First-principles data

At the r²SCAN+rVV10 level, Pb5GeSe6 [C2/m] shows a formation enthalpy of -0.57 eV atom⁻¹. According to r2SCAN, La2Rh3CuGe4 [P-4m2] has a formation enthalpy of -0.81 eV atom⁻¹. According to r2SCAN, CrPd12Sb3 [P4/mmm] has a formation enthalpy of -0.32 eV atom⁻¹. According to r2SCAN, Rb2BaThO4 [P2/m] has a formation enthalpy of -2.74 eV atom⁻¹. According to r2SCAN, Sr2PtGeN [P21/m] has a formation enthalpy of -0.81 eV atom⁻¹. At the r²SCAN+rVV10 level, BaNi [P63/mmc] shows a formation enthalpy of 0.04 eV atom⁻¹. According to r²SCAN+rVV10, Ba2SnAsP [P21/m] has a formation enthalpy of -0.99 eV atom⁻¹. According to r²SCAN+rVV10, La6IrP2S3 [C2/m] has a formation enthalpy of -1.97 eV atom⁻¹.